With PBEsol, we obtain for In substituting for Si (In_{Si}) in Ba2 Ga3 Si1 in Fmmm (1 in 4) an average DOS within approximately ±0.4 eV of the Fermi level of 0.556 states/eV per atom. With PBEsol, we obtain for Mn substituting for Ni (Mn_{Ni}) (6-fold site) in Ni5 Sc1 in P6/mmm (3.33% Mn) a lattice parameter a of 4.689 Å, a c-axis lattice parameter of 3.911 Å, an average distance from the dopant site to its 6 nearest neighbors of 2.398 Å and a relative variation of the volume per atom of 0.654 %. Calculations on a neutral Hf-on-Cu antisite defect (Hf_{Cu}) in Cu1 Hf1 In1 Ni1 in P-3m1 (32-atom cell) with TM yield an average DOS within approximately ±0.4 eV of the Fermi level of 0.564 states/eV per atom. Calculations on Sn1 Zn2 Zr5 in Fmmm with r2SCAN yield an average DOS within approximately ±0.4 eV of the Fermi level of 1.256 states/eV per atom.